Calculated properties

triclinic ordered Au$_{5}$Sn$_{0.5}$Ge$_{0.5}$ [P-1] / r2SCAN meta-GGA / energy of formation 0.05 eV per atom